First-principles data

With DFT-r2SCAN, we obtain for Ac2IrTl4In4 (P4/mmm) a magnetic moment of 0.00 μB per atom.
With r2SCAN+rVV10, we obtain for Na3Li(SO4)2 (P-3m1) a magnetic moment of 0.00 μB per atom.
With DFT-r2SCAN, we obtain for BeS (Pm-3n) a magnetic moment of 0.00 μB per atom.
With r2SCAN+rVV10, we obtain for TlLuS2 (R-3m) a magnetic moment of 0.00 μB per atom.
Calculations on Cs2Li5P2 (P-3m1) with DFT-PBEsol yield a magnetic moment of 0.00 μB per atom.
With DFT-r2SCAN, we obtain for calcite-type aluminium orthoborate (R-3c) a magnetic moment of 0.00 μB per atom.
Calculations on Cs2Ni3S4 (Fmmm) with DFT-r2SCAN yield a magnetic moment of 0.00 μB per atom.
With DFT-r2SCAN, we obtain for MgZn3S4 (P-43m) a magnetic moment of 0.00 μB per atom.